1. thermal ALD of Ru on Ru(10-15) using Ru(Me-amd)2(CO)2 and Al(CH3)3, doses: 10 Pa for 2 s then 100 Pa for 10 s, with 5 s purges, Me-amd: N,N'-dimethylacetamidinate: a mean-field microkinetic model on RPBE//rev-vdW-DF2 (worse than guessing on published processes) (remark: this model missed its lab check; every site acts as a step edge in the model; the precursor already loosens a ligand as it lands; the model has no sink for the precursor's carbon, so any that stays limits growth; no growth of Ru, with solid C favoured; that may be false, as this functional puts deposition too far uphill) net growth per cycle (GPC) of Ru at 100 °C 0.00 atoms/nm², net growth per cycle (GPC) of Ru at 200 °C 0.00 atoms/nm², net growth per cycle (GPC) of Ru at 300 °C 0.00 atoms/nm², net growth per cycle (GPC) of Ru at 400 °C 0.00 atoms/nm²
2. Si0.5Ge0.5(100)-(2×1) with its dimer atoms each bearing one H, etch step (*Ge)2SiF2 + HF(g) + H2O(g) → (*Ge)SiF3 + *GeH + H2O(g) (HF breaking the Si-Ge back bond, with H2O as the proton's relay; once the site has reacted with 1 HF), 1.22 nm² cell, Si site starting with 1.60 and 1.60 Å bonds to F and 2.37 and 2.37 Å bonds to Ge: r²SCAN+rVV10 (remark: one random arrangement of the alloy) ΔZPE for co-adsorbing both reactant molecules prior to reaction 0.16 eV, change in zero-point energy from the separated reactants to the separated products 0.02 eV